{"formula": "Nd2MoO6", "sg": "C2/c", "xc": "DFT-r2SCAN", "remark": "4f moments left out", "net magnetic moment μ [Bohr magnetons per atom]": 0.0}
{"formula": "cesium strontium iodide (CsSrI3)", "sg": "No. 63", "xc": "DFT-r2SCAN", "net magnetic moment μ [Bohr magnetons per atom]": 0.0}
{"formula": "CuGaO2", "sg": "Pna21", "xc": "r2SCAN+U", "net magnetic moment μ [Bohr magnetons per atom]": 0.0}
{"formula": "ZrN", "sg": "P-3m1", "xc": "DFT-PBEsol", "net magnetic moment μ [Bohr magnetons per atom]": 0.0}
{"formula": "Ag2NiGa2Te5", "sg": "No. 8", "xc": "DFT-HSE06", "remark": "the magnetic order is undecided", "net magnetic moment μ [Bohr magnetons per atom]": 0.2}
{"formula": "Mg3In2GaAs3Se3", "sg": "Pmm2", "xc": "DFT-HSE06", "net magnetic moment μ [Bohr magnetons per atom]": 0.0}
{"formula": "LaSbO", "sg": "No. 11", "xc": "DFT-r2SCAN", "net magnetic moment μ [Bohr magnetons per atom]": 0.0}
{"formula": "K6MgCl8", "sg": "No. 194", "xc": "DFT-r2SCAN", "net magnetic moment μ [Bohr magnetons per atom]": 0.0}
{"formula": "CaGe2S2", "sg": "No. 166", "xc": "r2SCAN+rVV10", "net magnetic moment μ [Bohr magnetons per atom]": 0.0}
{"formula": "PdSiSe3", "sg": "No. 12", "xc": "r2SCAN+rVV10", "net magnetic moment μ [Bohr magnetons per atom]": 0.0}
{"formula": "MgZr4C4O", "sg": "No. 87", "xc": "DFT-r2SCAN", "net magnetic moment μ [Bohr magnetons per atom]": 0.0}
{"formula": "Al2Ge", "sg": "No. 164", "xc": "optB86b-vdW", "net magnetic moment μ [Bohr magnetons per atom]": 0.0}
{"formula": "K7Mg6CdH8F13", "sg": "No. 115", "xc": "DFT-r2SCAN", "net magnetic moment μ [Bohr magnetons per atom]": 0.0}
{"formula": "Cu4Sn3", "sg": "No. 166", "xc": "DFT-r2SCAN", "net magnetic moment μ [Bohr magnetons per atom]": 0.0}
{"formula": "potassium telluride (K2Te)", "sg": "No. 136", "xc": "DFT-r2SCAN", "net magnetic moment μ [Bohr magnetons per atom]": 0.0}
{"formula": "Ca2TaNbO4F2", "sg": "No. 46", "xc": "DFT-r2SCAN", "net magnetic moment μ [Bohr magnetons per atom]": 0.0}
{"formula": "Nb3V3O8", "sg": "No. 2", "xc": "r2SCAN+U", "net magnetic moment μ [Bohr magnetons per atom]": 0.0}
{"formula": "Na2BaNb4O8", "sg": "No. 194", "xc": "r2SCAN+rVV10", "net magnetic moment μ [Bohr magnetons per atom]": 0.0}
{"formula": "Sr4CdSi", "sg": "No. 11", "xc": "DFT-r2SCAN", "net magnetic moment μ [Bohr magnetons per atom]": 0.0}
{"formula": "Ti3Po2O10", "sg": "No. 15", "xc": "DFT-r2SCAN", "net magnetic moment μ [Bohr magnetons per atom]": 0.0}
{"formula": "BeTaBO5", "sg": "P21/c", "xc": "DFT-r2SCAN", "net magnetic moment μ [Bohr magnetons per atom]": 0.0}
{"formula": "Fe3CoNi4", "sg": "P4/mmm", "xc": "DFT-r2SCAN", "net magnetic moment μ [Bohr magnetons per atom]": 1.6}
{"formula": "Zn2AsN3", "sg": "Cmc21", "xc": "DFT-HSE06", "net magnetic moment μ [Bohr magnetons per atom]": 0.0}
{"formula": "NiSc4N3", "sg": "No. 99", "xc": "DFT (LDA)", "net magnetic moment μ [Bohr magnetons per atom]": 0.0}